DFT results

According to SCAN, TaRu3 in R-3m (remark: doubtful: it includes the strain energy of another functional's geometry) has a formation energy from the elements of -0.20 eV atom⁻¹.